| Formula | Symmetry | System | Theory | Remark | Result |
|---|---|---|---|---|---|
| WRhCo2 | Amm2 | - | PBEsol | - | density of electronic states g(E) within roughly 0.4 eV on either side of the Fermi level 0.779 states/eV per atom; near-EF spin polarization -4.11 %; largest atomic spin magnetic moment 0.492 Bohr magnetons |
| SnGe₂ | No. 8 | - | HSE03 | - | density of electronic states g(E) within roughly 0.4 eV on either side of the Fermi level 0.057 states/eV per atom |
| Sr₂CaCu₂ | No. 127 | - | PBEsol | - | density of electronic states g(E) within roughly 0.4 eV on either side of the Fermi level 0.631 states/eV per atom |
| ScCu₄Al | No. 216 | neutral N interstitial, 24 atoms per supercell | r2SCAN | - | density of electronic states g(E) within roughly 0.4 eV on either side of the Fermi level 0.296 states/eV per atom |
| Ni₉Sn₂Sb | No. 139 | neutral missing Ni atom (site 3 of 4), 48 atoms per supercell | PBEsol | - | density of electronic states g(E) within roughly 0.4 eV on either side of the Fermi level 0.857 states/eV per atom |
| MnNiSe₂S₂ | No. 8 | - | GAM | - | density of electronic states g(E) within roughly 0.4 eV on either side of the Fermi level 0.470 states/eV per atom; near-EF spin polarization 2.05 %; largest atomic spin magnetic moment 3.243 Bohr magnetons |
| Sc₂PdAg | No. 123 | neutral Sc antisite on the Ag site, 32 atoms per supercell | PBEsol | doubtful: the average over energy may be far from the value at the Fermi level itself, and can even change the other way | density of electronic states g(E) within roughly 0.4 eV on either side of the Fermi level 0.928 states/eV per atom |
| cubic trivanadium silicide | - | Si-site Ga, on 1 of 8 sublattice sites | r2SCAN | - | density of electronic states g(E) within roughly 0.4 eV on either side of the Fermi level 1.185 states/eV per atom |